Within optPBE-vdW, CdHg$_3$Se$_2$Te$_2$ in R3m is found to have a formation enthalpy of -0.19 eV per atom. Within HSE06, BiBa$_4$Te$_2$Br in I4/mmm is found to have a formation enthalpy of -1.86 eV per atom. Within SevenNet-0 (machine-learned potential), NbKF$_6$ in Fm$\bar{3}$m is found to have a formation enthalpy of -3.07 eV per atom. Within PET-OMat-S (machine-learned potential), LaYGa2Si2 in P-3m1 is found to have a formation enthalpy of -0.67 eV per atom. Within r2SCAN+SOC, Ta2Nb2Au in C2/m is found to have a formation enthalpy of -0.06 eV per atom. Within HSE06, AgCu$_2$Gd$_3$O$_6$ in C2/m is found to have a formation enthalpy of -2.36 eV per atom. Within MACE-MPA-0 (machine-learned potential), Ga$_2$MnBaGe in P4/mmm is found to have a formation enthalpy of -0.30 eV per atom. Mg3Cd2Se5 in I-4m2 was studied in PBEsol+D3, where its formation enthalpy equals -0.95 eV per atom.